Computed values

Calculations on Ag3AsS3 (R3c) (element: Ag, temperature: 500, vacancies: 2) with PET-MAD, by classical dynamics yield a log₁₀ D$_{tr}$ of Ag (or upper bound) at 500 K for a vacancy fraction of 2% on its sublattice (universal-potential MD) of -5.93 cm²/s, a base-10 logarithm of the silver ion conductivity (or its upper limit) at 500 K with 2% vacancies on the silver sublattice from molecular dynamics using a universal machine-learning potential of -0.78 S/cm and an E$_a$ for Ag diffusion (2% Ag-site vacancies, uMLIP-MD) of 0.36 eV.